| formula | space group | case | functional | remark | substitution energy [eV] |
|---|---|---|---|---|---|
| HfSTe | P21/m | Br substituting for S, 1 in 8 | DFT-LDA | doubtful: it includes the strain energy of another functional's geometry | 0.20 |
| Al1 Co1 Cu1 | F-43m | Pt atom occupying a Cu lattice site (Pt_Cu), sublattice concentration 1/8 | DFT (PBEsol) | doubtful | -1.14 |
| Hf1 Se2 Sn1 Te2 | P3m1 | Cl atom occupying a Te lattice site (Cl_Te) (next to 3 Sn), sublattice concentration 1/8 | SevenNet-0 (machine-learned potential) | doubtful: it includes the strain energy of another functional's geometry | -1.32 |
| In2AlSb3 | P1 | Zn substituting for Al, 1 in 6 | DFT (PBEsol) | - | 0.03 |
| potassium orthostannate | P-1 | Sr atom occupying a K lattice site (Sr_K) (site 4 of 4), sublattice concentration 1/16 | DFT (PBEsol) | - | -1.12 |
| Al | I4/mmm | In substituting for Al, 1 in 36 | DFT (PBEsol) | - | 0.66 |
| L12 ZrRh3 | Pm-3m | Na atom occupying a Zr lattice site (Na_Zr), sublattice concentration 1/8 | r2SCAN meta-GGA | doubtful | 4.42 |
| tetragonal Al2BAs3 | I-4m2 | Zn dopant on a B site, 1 out of 5 | HSE06 hybrid DFT | doubtful: it includes the strain energy of another functional's geometry | -1.26 |
| As1 Br2 Cl1 Sr3 | P4/mmm | I atom occupying a Br lattice site (I_Br), sublattice concentration 1/8 | MS0 | doubtful: it includes the strain energy of another functional's geometry | 0.81 |
| Co2 In1 Y1 | Pmma | Cd atom occupying an In lattice site (Cd_In), sublattice concentration 1/8 | vdW-DF2 | doubtful: it includes the strain energy of another functional's geometry | -0.01 |
| chalcopyrite ZnSnP2 | I-42d | V substituting for Sn, 1 in 8 | r2SCAN meta-GGA | - | 0.31 |
| ordered HfTa0.5Nb0.5Ge | Immm | Ti atom occupying a Hf lattice site (Ti_Hf), sublattice concentration 1/10 | PET-MAD-S 1.6 (machine-learned potential) | - | 0.35 |